formula & symmetry & case & theory & remark & result \\
\hline
gas-phase dissociation SiH2=NH → SiH2 + NH & - & parent molecule: silanimine & CCSD(T)//ωB97X-D3(BJ) & not checked against measurements & bond dissociation energy at 0 K 4.63 eV \\
amorphous In-Ga-Zn oxide (In:Ga:Zn = 2:1:2) & - & O atom (bonded to 2 In, 1 Ga and 1 Zn; 2.60 Å from the defect) at an O vacancy holding one H (charge -1; as H on metal; the missing O was bonded to 2 In and 2 Zn; nearest metals Zn at 2.0 Å, In at 2.1 Å, In at 2.3 Å, Zn at 2.4 Å and Ga at 2.7 Å) & DFT-r2SCAN & not checked against measurements; a learned potential made the glass; it may ionize in a larger cell; metals trap two of the electrons, and in HSE06 such forms are almost never as stable as charge +1; without the cell's charged background, about 0.2 eV higher per unit of positive charge; with the core hole its sign may differ & O 1s XPS binding energy shift (initial-state approximation) referenced to the mean of all O sites in the defect-free film 0.30 eV; initial-state O 1s core-level shift (CLS) from the same atom's binding energy in the pristine structure -0.01 eV \\
an O vacancy near the interface of GeO2 on Ge(001) & - & 2.1 Å into the amorphous GeO2 from interface 1, total charge 0, reaction: Ge-Ge + H2 → Ge-H + H-Ge & HISS & one path at one site in one model; may include a change elsewhere in the stack; not checked against measurements & Ea (forward) 2.85 eV; back-reaction barrier, Eb,rev 2.16 eV; total-energy change from initial to final state 0.69 eV \\
unsupported (010) nanosheet comprising 6 cationic layers of orthorhombic Pca21-HfO2 & - & polar axis along c, 2 HF adsorbed on each surface per 26 Å² cell & HSE06 on r2SCAN+rVV10 geometries & not checked against measurements; sensitive to the arrangement of H; the k-mesh can miss a band edge & average ionization potential of the two surfaces 8.77 eV; electron affinity E_vac − EC (avg. of both sides) 2.53 eV; calculated band gap (counting any surface states) 6.24 eV \\
Cu/1H-WSe2 free-standing monolayer with one Se2 double vacancy, both Se atoms of a column removed (one Cu atom) & - & at its adsorption site & r2SCAN+rVV10 & - & Bader charge of Cu 0.08 e; Cu magnetic moment (Hirshfeld) 0.07 Bohr magnetons; net spin moment 1 Bohr magnetons; shortest Cu–W distance d_min 2.56 Å \\
reaction RuCp2* → Ru(Cp)* + (Cp)* on Ru(0001) precovered with 5.0 O per nm² & - & periodic surface cell of 1.59 square nanometres & RPBE//rev-vdW-DF2 & DFT didn't follow the whole path; the clean surface's value is doubtful & transition-state destabilisation relative to the clean surface, both energies referenced to the gas (positive = less stable) 0.46 eV \\
electron-impact ion-pair formation from gas-phase TeH(NCO) yielding TeH⁺ and NCO⁻ & - & - & B2GP-PLYP-D3(BJ)//ωB97X-D3(BJ) & not checked against measurements & reaction threshold energy from thermochemistry at 0 K 7.89 eV \\
nisbite (NiSb2) & - & r²SCAN geometry, c < a < b setting & DFT-PBEsol & - & areal ballistic conductance for transport normal to the (111) plane 0.569 ×10¹⁵ S/m² \\
amorphous InGaZnO4 of low density (5.53 g/cm³) & - & O atom (bonded to 2 In, 1 Ga and 1 Zn; 3.68 Å from the defect) at interstitial H (charge -1; as a hydroxyl; nearest metals In at 2.6 Å, Ga at 2.6 Å, Ga at 3.1 Å, In at 3.3 Å and Ga at 3.4 Å) & DFT-r2SCAN & not checked against measurements; a learned potential made the glass; metals trap two of the electrons, and in HSE06 such forms are almost never as stable as charge +1; without the cell's charged background, about 0.2 eV higher per unit of positive charge; with the core hole its sign may differ & O 1s XPS binding energy shift (initial-state approximation) referenced to the mean of all O sites in the defect-free film 0.47 eV; initial-state O 1s core-level shift (CLS) from the same atom's binding energy in the pristine structure 0.18 eV \\
amorphous SiO2 slab terminated with OH at an areal density of 4.1 nm⁻² & - & etch step (*O)3SiF + HCl(g) + NH3(g) → (*O)2SiClF + *OH + NH3(g) (HCl breaking the Si-O back bond, with NH3 as the proton's relay), 1.45 nm² slab cell, reaction at the Si with starting bonds of 1.58 Å to F and 1.60, 1.61 and 1.63 Å to O, of which the 1.63 Å one is cleaved & r2SCAN+rVV10 & one patch of a glass that a learned potential made; one site of one small amorphous model; the reference surface relaxed to a lower form; the surface is metastable, as it has a lower form & Δμ per cell along the outward normal (final minus initial surface, any gaseous product removed) -0.10 e Å \\
In-Ga-Zn oxide (amorphous, 10:1:1 metal atomic ratio) & - & Ga atom (neighbours O at 1.81, 1.85, 1.85 and 1.92 Å; nearest metal Zn at 2.75 Å; 3.08 Å from the defect) at interstitial H (charge 0; as H on metal; nearest metals Zn at 1.8 Å, In at 2.4 Å, Ga at 2.7 Å, In at 3.0 Å and Ga at 3.1 Å) & HSE06 on r2SCAN geometries & a learned potential made the glass; this method's Ga and In couplings were 30 to 70% too small in two measured radicals; the isotropic part lacks core polarization; this form is never the stable one in HSE06 & isotropic average Tr(A)/3 of the ⁶⁹Ga hyperfine tensor -31.7 MHz; principal ⁶⁹Ga hyperfine coupling constant of smallest magnitude -30.5 MHz; ⁶⁹Ga hyperfine tensor eigenvalue of second-largest magnitude -31.9 MHz; largest-magnitude principal value of the ⁶⁹Ga hyperfine tensor -32.6 MHz \\
Si(100)-(2×1) passivated with one H per dimer atom (two per dimer) & - & etch step (*Si)2(*SiH)SiH + H2O(g) → (*Si)2SiH(OH) + *SiH2 (H2O breaking the Si-Si dimer bond), in-plane supercell area: 1.18 nm2 & r2SCAN+rVV10 & - & Si-O distance of the newly formed bond in the product 1.65 Å; Si-H distance of the newly formed bond in the product 1.48 Å \\
thermal atomic layer deposition of Al3Ti from Ti(CH3)Cl3, followed by Al(CH3)3 and then H2, on the Al-terminated Al3Ti(110) surface & - & doses: 10 Pa for 2 s then 100 Pa for 10 s then 100 Pa for 10 s, with 5 s purges & a mean-field microkinetic model on r2SCAN+rVV10//rev-vdW-DF2 (worse than guessing on published processes) & this model missed its lab check; the model has no sink for the precursor's carbon, so any that stays limits growth; saturation is unsure, as dense layers rebuild the surface; no growth of Al3Ti, with solid TiC favoured; that may be false, as this functional puts deposition too far uphill; not yet steady & net number of Al atoms deposited per unit area per cycle at 100 °C -0.0075 atoms/nm²; net number of Ti atoms deposited per unit area per cycle at 100 °C 0.025 atoms/nm² \\
H3O⁺-promoted hydrolysis of the Ge–O bond of the SiGe oxide model cluster GeF3-OSiH3 in water & - & 3 further explicit waters, etchant at 1 mol/L & LC-ωPBE-D3(BJ)/SMD//B3LYP-D4 & this method missed its lab check & G_rel of the reactant complex (RC) at 25 °C, with the infinitely separated reactants set to zero 44.2 kJ/mol; product-complex free energy at 25 °C, referenced to the free reactants 2.6 kJ/mol \\
an extra Mo atom in hydrogenated amorphous carbon (a-C:H) with 36% H & - & charge 0, mean over cells & DFT-r2SCAN & the glass is a bond-switching model; an electronic state is unsure & Bader charge of Mo at the transition state of migration 1.25 e; total magnetic moment at the transition state of migration 1 Bohr magnetons; NN distance of Mo (migration transition state, TS) 1.77 Å; E_strain(TS) of the amorphous host, migration 5.25 eV \\
clean C54-TiSi2(001) surface & - & reaction Hf(NMe2)4 → Hf(NMe2)3* + NMe2* (Hf(NMe2)4 = tetrakis(dimethylamido)hafnium) at a full inhibitor layer of acetic acid (bound by AcOH → C2H3O2* + H*; 3.2 per nm²), less one molecule per cell,, surface cell area 1.57 nm², p = 10 Pa & transition-state theory on r2SCAN+rVV10 & not checked against measurements; no saddle was found; other bonds change too; the product can fall back, so it assumes a further step that takes 1 s; the products lie above the transition state; the slab has a lower form; with estimated vibrations & common logarithm of the net per-site reaction rate in s⁻¹ at 150 °C, competition from other reactions ignored -20.9; common logarithm of the net per-site reaction rate in s⁻¹ at 250 °C, competition from other reactions ignored -20.4; common logarithm of the net per-site reaction rate in s⁻¹ at 350 °C, competition from other reactions ignored -20.2 \\
Sn-doped GaAs (F-43m, 8.1×10²⁰ cm⁻³, 3.7% of Ga sites substituted) & - & periodically doped with neutral impurities, r2SCAN cell parameters from before doping, excluding SOC & TASK on r2SCAN geometries & not checked against measurements & energy shift on doping of the lowest component of the split conduction band minimum -0.130 eV; spectral weight of the lowest level of the split conduction band edge 80 %; conduction band edge shift ΔEc on doping (second-lowest split level) 0.169 eV; CB-edge spectral weight in the 2nd-lowest split level 19 % \\
bare W(110) & - & reaction MoCl5 → MoCl5* (between the inhibitors) at a full inhibitor layer of 1-hexene (bound by BuCHCH2 → C6H11* + ½ H2; 3.4 per nm²), 1.48 nm² cell, gas at 10 Pa & transition-state theory on r2SCAN+rVV10 & not checked against measurements; from a constrained structure, not a true saddle; the adsorbed precursor is ionized, so this holds only at about one per cell; the inhibitors move aside, over an unknown barrier; the top may be a constrained point on the way into the layer; with estimated vibrations & log10(A / s⁻¹) for the reaction from the adsorbed state at 400 °C 12.2; log10 k_fwd (k_fwd in s⁻¹, adsorbed reactant) at 400 °C 6.4 \\
the gas-phase abstraction RhF6 + H → RhF5 + HF & - & - & r2SCAN-D4//ωB97X-D3(BJ) & the same calculation in ωB97M-V missed its lab check on transition metals' reaction enthalpies & enthalpy of reaction at 298 K -288.3 kJ/mol \\
gas-phase reaction BiH2Cl → BiH2 + Cl & - & - & a collision-limit estimate on ωB97M-V//PBE0-D3(BJ) & not checked against measurements & upper-bound log10 k(p→∞) at 200 °C, with k in s⁻¹ -16.6; upper-bound log10 k(p→∞) at 300 °C, with k in s⁻¹ -10.9; upper-bound log10 k(p→∞) at 400 °C, with k in s⁻¹ -6.9 \\
reaction CH4* → CH3* + H* on Rh(111) precovered with 7.9 CH3 per nm² & - & periodic surface cell of 1.01 square nanometres & optB88-vdW//rev-vdW-DF2 & the same calculation in rev-vdW-DF2 missed its lab check on clean surfaces' barriers; the layer rearranges into a higher form than its reference, and a lower one may exist; the barrier may be too high, as the path starts above the reactants' lowest state; the search may have missed a lower arrangement of the layer & Ea of the reverse step, with the products adsorbed apart as the reference 0.40 eV \\
Nb2SnC MAX phase & P63/mmc, hexagonal & r²SCAN geometry & DFT-HSE06 & - & ρλ along the a axis at constant λ 10.0 ×10⁻¹⁶ Ω m²; ρλ along the c axis at constant λ 18.4 ×10⁻¹⁶ Ω m²; resistivity × mean free path (constant MFP, based on direction-averaged conductivity) 11.8 ×10⁻¹⁶ Ω m² \\
the bcc Mo(110) / 45.5 O atoms per nm² / hcp Ru(0001) junction & - & listed from the bottom up, matched at 14:15 surface cells, strained by up to 1.4%, each crystal's close-packed rows turned from the last one's by 11° & r2SCAN + Landauer transport & this method missed its lab check on sharp joins of pure metals; an idealized interface; a lower structure may exist & areal resistance 11.8 fΩ m²; electron reflection coefficient R (mean), bottom Mo side incidence 93.2 %; electron reflection coefficient R (mean), top Ru side incidence 95.2 %; conductance per area from the Landauer formula 0.07964 ×10¹⁵ S/m² \\
gas-phase dissociative electron attachment e⁻ + SiMe3(dmp) → SiMe2(dmp) + CH3⁻ & - & dmp: 3-dimethylaminopropyl & B2GP-PLYP-D3(BJ)//ωB97X-D3(BJ) & not checked against measurements & reaction threshold energy from thermochemistry at 0 K 3.86 eV \\
the gas-phase reaction Si(CH3)2(N(CH3)2)2 + Si(OH)(OSiH3)3 → Si(OH)(CH3)2(N(CH3)2) + Si(OSiH3)3(N(CH3)2) & - & second reactant: a molecular model of a lone silanol; surface modeled: silica & PW6B95-D3(BJ)//ωB97X-D3(BJ) & not checked against measurements & enthalpy of reaction at 298 K -5.4 kJ/mol \\
H:Si0.5Ge0.5(100)-2×1 with both atoms of every dimer singly H-terminated & - & band of the symmetric Mo-O stretch of O bonded to Mo (one mode per cell) at the reacting site after the step Si-H* + MoO2Cl2 → Si-MoO2Cl* + HCl, slab model with a cell area of 1.2 nm² & rev-vdW-DF2 & one random arrangement of the alloy; the product may have lower forms & harmonic frequency ω 974 cm⁻¹ \\
Ag & Fm-3m & - & r2SCAN with spin–orbit coupling & not checked against measurements & combined area of the spin-up and spin-down Fermi surfaces 35.9 Å⁻²; vF (Fermi-surface average) 15.1 ×10⁵ m/s; Fermi-level DOS per atom 0.259 states/(eV atom) \\
HfO2 with the monoclinic P21/c structure, Fe acceptors on 6.25% of the cation sublattice, O-site vacancies (1.56%) providing charge compensation & - & no applied stress, one SQS realization with cell contents Hf30Fe2O63 & r2SCAN+rVV10 & not checked against measurements & calculated band gap (counting any defect levels) 1.95 eV \\
the reaction Ni(PF3)* → Ni* + PF3* on Al/Ni-terminated NiAl(110) & - & - & rev-vdW-DF2 & an earlier saddle may be higher; the saddle is mainly another motion than the bond's breaking & d(Ni–F) at the transition state for the bond being cleaved 2.41 Å; ν_imag of the transition state (magnitude, slab frozen) 60 cm⁻¹; transition-state net Bader charge of the adsorbate -0.88 e; zero-point energy contribution to the forward activation barrier -0.03 eV \\
Pt & Fm-3m, cubic & O interstitial defect, H2O and H2 partial pressures of 1 bar each, compound formation neglected & r2SCAN+rVV10 on rescaled r2SCAN geometries & the same calculation in r2SCAN missed its lab check on heats of solution; run without spin, though r2SCAN would give the crystal moments & log10 of the equilibrium concentration of dissolved O in atoms per host atom at 100 °C -52.6; log10 of the equilibrium concentration of dissolved O in atoms per host atom at 400 °C -30.0; log10 of the equilibrium concentration of dissolved O in atoms per host atom at 800 °C -19.4 \\
HfCl4 adsorbed on amorphous Al2O3 with 7.2 OH per nm² & - & coverage 0.90 per nm², intact & r2SCAN+rVV10 & one small patch, and a learned potential made the glass; the surface is metastable, as it has a lower form; a bond of the surface opens & deformation energy of the surface 1.91 eV; adsorbate preparation energy 2.86 eV; interaction energy between the distorted adsorbate and distorted surface -7.40 eV; adsorption energy contribution from nonlocal vdW correlation -0.57 eV; zero-point energy change upon adsorption (ΔZPE) 0.03 eV; highest normal-mode wavenumber of the adsorbate in the harmonic approximation 346 cm⁻¹ \\
otherwise hydrogen-covered 4H-SiC(0001) & - & reaction NH3(g) → NH2* + H* (dissociative adsorption) at two neighbouring top atoms (bare Si and bare Si), 0.98 nm² simulation cell & rev-vdW-DF2//r2SCAN+rVV10 & r2SCAN+rVV10 missed its lab check on barriers; a spin crossing wasn't calculated & activation barrier from the adsorbed state 0.09 eV; reverse barrier height Eb,rev 1.84 eV \\